DFT (r2SCAN) predicts that Fe7PtN2 (space group Fm-3m) has an E_form of -0.14 eV atom⁻¹.
DFT (r2SCAN) predicts that BiF3 (space group Pnma) has an elongation ratio of the Wulff shape of 1.02, a flatness of the Wulff construction of 1.12, a surface area fraction of the dominant form on the equilibrium crystal shape of 33 %, an area-weighted mean surface energy from the Wulff construction of 0.46 J m⁻², a formation energy ΔE_f for a 5 nm crystallite of -2.562 eV atom⁻¹ and a sphericity Ψ of the equilibrium particle shape of 0.95.
hybrid DFT (HSE06) predicts that K2SnTe3 (potassium tin telluride) (space group No. 64) has a calculated band gap E_g of 1.76 eV.
DFT (r2SCAN) gives ScHf3N4 (space group Pm-3m) an elongation ratio of the Wulff shape of 1, a flatness of the Wulff construction of 1, a surface area fraction of the dominant form on the equilibrium crystal shape of 100 %, an area-weighted mean surface energy from the Wulff construction of 1.623 J m⁻², a formation energy ΔE_f for a 5 nm crystallite of -1.833 eV atom⁻¹ and a sphericity Ψ of the equilibrium particle shape of 0.81.
DFT (r2SCAN) predicts that AlTaO3 (aluminum tantalum oxide) (space group No. 12) has a magnetic moment per atom of 0.00 μ_B/atom.
r²SCAN+U+rVV10, quasi-harmonic to first order gives spinel MnFe2O4 (space group Fd-3m) an orientation-averaged CLTE at 300 K calculated with r²SCAN+U of 6.0 10⁻⁶/K, a linear expansion coefficient α averaged over 300–1000 K using r2SCAN with a Hubbard U correction of 7.4 10⁻⁶/K, a r2SCAN+U Grüneisen parameter γ at 300 K of 1.05 and an αK_T at 300 K from r²SCAN+U of 3.07 MPa/K. When it is measured, the linear thermal expansion coefficient is 12.11 10⁻⁶/K (spinel).
hybrid DFT (HSE06) predicts that BaCN2 (space group No. 140) has a calculated minimum direct energy gap of 4.03 eV and a calculated energy gap including spin-orbit interaction of 3.83 eV.
hybrid DFT (HSE06) predicts that BPSi2 (space group No. 122) has an E_form of -0.20 eV atom⁻¹.
DFT (r2SCAN) predicts that the (011) surface of Sr4ZrN4 (space group P-1) has a surface energy per unit area of 0.86 J m⁻².
r²SCAN+rVV10 gives Br2Gd2S (space group No. 166) an interlayer slip barrier per unit area of 1.22 meV Å⁻².
DFT (r2SCAN) predicts that Nb3Si (niobium silicide) (space group No. 82) has an elongation ratio of the Wulff shape of 1.02, a flatness of the Wulff construction of 1, a surface area fraction of the dominant form on the equilibrium crystal shape of 16 %, an area-weighted mean surface energy from the Wulff construction of 2.42 J m⁻², a formation energy ΔE_f for a 5 nm crystallite of -0.129 eV atom⁻¹ and a sphericity Ψ of the equilibrium particle shape of 0.98.
DFT (r2SCAN) predicts that BaRu2Sb2 (barium ruthenium antimonide) (space group No. 139) has a mean atomic volume of 24.6 Å³ per atom.